Computed values

Substitutional rhodium on the zirconium site in monoclinic ZrO2 (charge +1, spin 1, about C1 symmetry, nucleus: O with 1 Rh at 1.91 Å and 2 Zr at 2.13 to 2.14 Å, 1.91 Å from the atom with the most spin, mean of 2 alike) was studied in r²SCAN on HSE06 geometries (remark: in a test radical the isotropic part was over 25% off the all-electron value), where its isotropic ¹⁷O hyperfine coupling a equals -7.84 MHz and its axial ¹⁷O hyperfine coupling b (A∥ = a + 2b) equals -9.05 MHz. A pair made of an yttrium vacancy and substitutional zirconium on the yttrium site in cubic Y2O3 (charge -1, spin 1/2, on the Y site with 6 O at a mean 2.28 Å and the Y site with 6 O at a mean 2.28 Å, about C1 symmetry, nucleus: O with 3 Y at 2.15 to 2.20 Å, 3.19 Å from the atom with the most spin) was studied in DD-PBE0 on HSE06 geometries (remark: this charge is never the stable one), where its isotropic ¹⁷O hyperfine coupling a equals -3.01 MHz, its axial ¹⁷O hyperfine coupling b (A∥ = a + 2b) equals -3.57 MHz, its quadrupole coupling eQVzz/h of ¹⁷O equals -1.43 MHz and its net spin on the atom (in its Voronoi cell) equals 0.020 electrons. Substitutional niobium on the aluminum site in corundum (Al2O3) (charge 0, spin 1, about C3 symmetry, nucleus: O with 3 Al at 1.82 to 1.97 Å and 1 Nb at 2.04 Å, 2.04 Å from the atom with the most spin, mean of 3 alike) was studied in DD-PBE0 on HSE06 geometries, where its isotropic ¹⁷O hyperfine coupling a equals 1.30 MHz, its axial ¹⁷O hyperfine coupling b (A∥ = a + 2b) equals 2.07 MHz, its quadrupole coupling eQVzz/h of ¹⁷O equals 1.98 MHz and its net spin on the atom (in its Voronoi cell) equals 0.085 electrons. Sn on Hf's site next to Ta on Hf's site in monoclinic HfO2 (P21/c) (charge 0, spin 1/2, about C1 symmetry, nucleus: O with 3 Hf at 2.10 to 2.21 Å and 1 Sn at 2.36 Å, 2.36 Å from the atom with the most spin) was studied in DD-PBE0 on HSE06 geometries (remark: this charge is never the stable one), where its isotropic ¹⁷O hyperfine coupling a equals -64.9 MHz, its axial ¹⁷O hyperfine coupling b (A∥ = a + 2b) equals -7.15 MHz, its quadrupole coupling eQVzz/h of ¹⁷O equals -1.41 MHz and its net spin on the atom (in its Voronoi cell) equals 0.061 electrons. Mg on Ga's site next to Zn on Ga's site in beta-Ga2O3 (C2/m) (charge 0, spin 1, on the Ga site with 4 O at a mean 1.84 Å and the Ga site with 6 O at a mean 2.00 Å, about C1 symmetry, nucleus: O with 3 Ga at 1.87 to 2.00 Å, 3.97 Å from the atom with the most spin) was studied in DD-PBE0 on HSE06 geometries (remark: the ground state is unsure), where its isotropic ¹⁷O hyperfine coupling a equals -23.7 MHz, its axial ¹⁷O hyperfine coupling b (A∥ = a + 2b) equals -17.1 MHz, its quadrupole coupling eQVzz/h of ¹⁷O equals 1.91 MHz and its net spin on the atom (in its Voronoi cell) equals 0.199 electrons. A pair made of substitutional tantalum on the hafnium site and substitutional scandium on the hafnium site in ordered Hf0.5Zr0.5O2 (Pc) (polar orthorhombic phase, Hf and Zr in alternate (001) planes, charge +1, spin 1/2, about C1 symmetry, nucleus: O with 2 Zr at 2.04 to 2.15 Å and 1 Hf at 2.15 Å, 2.76 Å from the atom with the most spin) was studied in PBEsol on HSE06 geometries, where its isotropic ¹⁷O hyperfine coupling a equals -3.46 MHz, its axial ¹⁷O hyperfine coupling b (A∥ = a + 2b) equals -4.65 MHz, its quadrupole coupling eQVzz/h of ¹⁷O equals 1.83 MHz and its net spin on the atom (in its Voronoi cell) equals 0.028 electrons. Si on Hf's site next to Si on Hf's site in HfSiO4 (I41/amd) (charge +2, spin 1, about C1 symmetry, nucleus: O with 1 Si at 1.59 Å and 1 Hf at 2.08 Å, 3.07 Å from the atom with the most spin) was studied in DD-PBE0 on HSE06 geometries, where its isotropic ¹⁷O hyperfine coupling a equals -11.6 MHz, its axial ¹⁷O hyperfine coupling b (A∥ = a + 2b) equals -1.99 MHz, its quadrupole coupling eQVzz/h of ¹⁷O equals -3.26 MHz and its net spin on the atom (in its Voronoi cell) equals 0.027 electrons. Substitutional rhenium on the silicon site in α-quartz SiO2 (charge +2, spin 1/2, about C2 symmetry, nucleus: O with 1 Si at 1.72 Å and 1 Re at 1.77 Å, 1.77 Å from the atom with the most spin, mean of 2 alike) was studied in r²SCAN on HSE06 geometries (remark: in a test radical the isotropic part was over 25% off the all-electron value), where its isotropic ¹⁷O hyperfine coupling a equals -7.81 MHz and its axial ¹⁷O hyperfine coupling b (A∥ = a + 2b) equals -13.5 MHz. Substitutional platinum on the titanium site in rutile TiO2 (charge -1, spin 1/2, about D2h symmetry, nucleus: O with 3 Ti at 1.95 Å, 4.55 Å from the atom with the most spin, mean of 2 alike) was studied in HSE06, where its isotropic ¹⁷O hyperfine coupling a equals -1.17 MHz, its axial ¹⁷O hyperfine coupling b (A∥ = a + 2b) equals -1.10 MHz, its quadrupole coupling eQVzz/h of ¹⁷O equals 1.53 MHz, its field-gradient asymmetry η equals 0.57, its net spin on the atom (in its Voronoi cell) equals 0.006 electrons and its net p spin on the atom (in its PAW sphere) equals -0.004 electrons. A pair made of a magnesium vacancy and substitutional sodium on the magnesium site in rock-salt MgO (charge +1, spin 2, about C2v symmetry, nucleus: O with 6 Mg at 2.06 to 2.14 Å, 5.83 Å from the atom with the most spin, mean of 2 alike) was studied in HSE06, where its isotropic ¹⁷O hyperfine coupling a equals -0.52 MHz, its axial ¹⁷O hyperfine coupling b (A∥ = a + 2b) equals -1.51 MHz, its quadrupole coupling eQVzz/h of ¹⁷O equals -0.76 MHz, its field-gradient asymmetry η equals 0.51, its net spin on the atom (in its Voronoi cell) equals 0.033 electrons and its net s spin on the atom (in its PAW sphere) equals 0.001 electrons. Within DD-PBE0 on HSE06 geometries, a pair made of substitutional oxygen on the carbon site and substitutional aluminum on the silicon site in 4H-SiC (4H polytype, charge 0, spin 1/2, on the hexagonal site of C and the quasi-cubic site of Si, about C1 symmetry, nucleus: O with 2 Si at 1.77 to 1.78 Å and 1 Al at 1.94 Å, part of the defect, 2.58 Å from the atom with the most spin) is found to have an isotropic ¹⁷O hyperfine coupling a of -167 MHz, an axial ¹⁷O hyperfine coupling b (A∥ = a + 2b) of -8.74 MHz, a quadrupole coupling eQVzz/h of ¹⁷O of 4.70 MHz and a net spin on the atom (in its Voronoi cell) of 0.102 electrons. Within r²SCAN on HSE06 geometries, a pair made of substitutional nitrogen on the oxygen site and substitutional magnesium on the indium site in bixbyite In2O3 (charge +1, spin 1/2, on the In site with 6 O at a mean 2.19 Å, about C1 symmetry, nucleus: O with 1 Mg at 2.03 Å and 3 In at 2.13 to 2.23 Å, 3.16 Å from the atom with the most spin) (remark: in a test radical the isotropic part was over 25% off the all-electron value) is found to have an isotropic ¹⁷O hyperfine coupling a of -7.64 MHz and an axial ¹⁷O hyperfine coupling b (A∥ = a + 2b) of -3.95 MHz. A pair made of substitutional yttrium on the lanthanum site and substitutional yttrium on the lanthanum site in hexagonal La2O3 (P-3m1) (charge -1, spin 1/2, about C1 symmetry, nucleus: O with 1 Y at 2.27 Å and 3 La at 2.33 to 2.46 Å, 4.62 Å from the atom with the most spin) was studied in r²SCAN on HSE06 geometries (remark: the defect's images may have set the spin's place; in a test radical the isotropic part was over 25% off the all-electron value), where its isotropic ¹⁷O hyperfine coupling a equals -4.04 MHz and its axial ¹⁷O hyperfine coupling b (A∥ = a + 2b) equals -3.32 MHz. Within PBEsol on HSE06 geometries, substitutional manganese on the germanium site in rutile GeO2 (charge -1, spin 2, about D2h symmetry, nucleus: O with 3 Ge at 1.84 to 1.90 Å, 4.4 Å from the atom with the most spin, mean of 2 alike) is found to have an isotropic ¹⁷O hyperfine coupling a of -9.01 MHz, an axial ¹⁷O hyperfine coupling b (A∥ = a + 2b) of -0.16 MHz, a quadrupole coupling eQVzz/h of ¹⁷O of 7.44 MHz and a net spin on the atom (in its Voronoi cell) of 0.008 electrons.